First-principles data

When CuPbAsO4 (P-1) is calculated with r2SCAN meta-GGA, the cell volume per atom is 15.3 Å^3/atom.